Simulation summary

At the HSE06 level, AgLu₂Pd (P4/mmm) (+1.5% strain along the [110] axis, no transverse cell relaxation) shows a strain energy Es of 1.856 meV per atom and a stress along the uniaxial loading direction (positive for tension) of 1.910 GPa.

At the PBEsol level, In3Al2P3As2 (Imm2) (-1% biaxial strain in the (001) plane) shows a strain energy Es of 1.467 meV per atom and an average in-plane stress (tensile positive) of -0.978 GPa.

At the PET-MAD-S 1.6 (machine-learned potential) level, AlBN₂ (P4̄m2) (sheared by +1.5% between the [100] and [001] axes) shows a strain energy Es of 1.266 meV per atom and a shear component of the stress tensor of 3.351 GPa.

According to LDA, orthorhombic S₂Si (uniaxial strain ε = -1.5% along [100]) (remark: doubtful: it relaxed to a cell whose proportions differ from the given one's by over 8%) has a strain energy Es of 0.099 meV per atom and a stress along the uniaxial loading direction (positive for tension) of -0.045 GPa.

According to PET-OMat-S (machine-learned potential), tetragonal O₃W (P4/nmm) (sheared by +4.5% between the [001] and [110] axes) has a strain energy Es of 6.632 meV per atom and a shear component of the stress tensor of 3.129 GPa.

According to r2SCAN, β-Ga₂O₃ (biaxially strained by +1% in the (001) plane) has a strain energy Es of 2.333 meV per atom and an average in-plane stress (tensile positive) of 3.550 GPa.

According to PBEsol, alpha-B (biaxially strained by +1.2% in the (0001) plane) has a strain energy Es of 3.587 meV per atom and an average in-plane stress (tensile positive) of 6.516 GPa.

At the r²SCAN+D3(BJ)-ATM level, CdSnTe₄Zn₂ (I4̄) (uniaxial strain ε = -0.75% along [001]) shows a strain energy Es of 0.088 meV per atom and a stress along the uniaxial loading direction (positive for tension) of -0.112 GPa.

At the PET-OMat-S+D3(BJ) (machine-learned potential) level, Li3ClI2 (Imm2) (+1.5% biaxial strain in the (001) plane) shows a strain energy Es of 0.426 meV per atom and an average in-plane stress (tensile positive) of 0.167 GPa.

At the PET-OMAD-S+D3(BJ) (machine-learned potential) level, Janus SnSSe (P3m1) (+3% uniaxial strain along [11-20], other dimensions held) shows a strain energy Es of 6.983 meV per atom and a stress along the uniaxial loading direction (positive for tension) of 3.219 GPa.

At the LDA level, rock salt MgO (biaxially strained by +2.4% in the (110) plane) shows a strain energy Es of 12.25 meV per atom and an average in-plane stress (tensile positive) of 9.143 GPa.

According to PBEsol, CaCl₂Cs₂I₂ (I4/mmm) (+3% strain along the [100] axis, no transverse cell relaxation) has a strain energy Es of 3.824 meV per atom and a stress along the uniaxial loading direction (positive for tension) of 0.985 GPa.

At the r²SCAN+D3(BJ)-ATM level, Ba2GaNbO6 (Fm-3m) (+1.5% biaxial strain in the (111) plane) shows a strain energy Es of 6.614 meV per atom and an average in-plane stress (tensile positive) of 5.299 GPa.

At the r²SCAN+D3(BJ) level, 2H-S₂W (P6₃/mmc) (uniaxial strain ε = +2.25% along [112̄0]) shows a strain energy Es of 6.367 meV per atom and a stress along the uniaxial loading direction (positive for tension) of 5.008 GPa.

At the r2SCAN level, NiAs-type AlAs (P63/mmc) (-2.4% biaxial strain in the (0001) plane) (remark: doubtful) shows a strain energy Es of 10.61 meV per atom.

According to SevenNet-0 (machine-learned potential), Ga4NP2As (Cm) (+2.4% biaxial strain in the (001) plane, other dimensions held) has a strain energy Es of 10.01 meV per atom and an average in-plane stress (tensile positive) of 3.309 GPa.

According to PET-OMat-S+D3(BJ) (machine-learned potential), Ga₃InSeTe₃ (P3m1) (biaxially strained by +0.75% in the (0001) plane) has a strain energy Es of 0.865 meV per atom and an average in-plane stress (tensile positive) of 0.610 GPa.

At the PET-MAD-S 1.6 (machine-learned potential) level, Al₂AsGa₂Sb₃ (P3m1) (biaxially strained by +2% in the (112̄0) plane, cell otherwise fixed) shows a strain energy Es of 8.720 meV per atom and an average in-plane stress (tensile positive) of 2.409 GPa.

At the r²SCAN+D3(BJ) level, AgHSe (Aem2) (+3% biaxial strain in the (100) plane, other dimensions held) shows a strain energy Es of 3.828 meV per atom and an average in-plane stress (tensile positive) of 0.923 GPa.

According to optB88-vdW, BIn₃N₃P (P3m1) (biaxially strained by +1% in the (112̄0) plane) has a strain energy Es of 2.356 meV per atom and an average in-plane stress (tensile positive) of 2.479 GPa.

According to N12, As₃Ga₃InN (Pm) (uniaxial strain ε = +3.6% along [001]) has a strain energy Es of 9.546 meV per atom and a stress along the uniaxial loading direction (positive for tension) of 4.199 GPa.

At the EAM (force field) level, A15 PtTi₃ (sheared by +3% between the [001] and [110] axes) shows a strain energy Es of 0.643 meV per atom and a shear component of the stress tensor of 0.402 GPa.

According to PET-OMat-S+D3(BJ) (machine-learned potential), wurtzite AlN (P6₃mc) (biaxially strained by -3.6% in the (101̄0) plane) has a strain energy Es of 34.59 meV per atom and an average in-plane stress (tensile positive) of -15.00 GPa.

According to PBEsol, Ag₂FrRbTe₂ (P3̄m1) (sheared by +1.12% between the [112̄0] and [11̄00] axes) has a strain energy Es of 0.253 meV per atom and a shear component of the stress tensor of 0.203 GPa.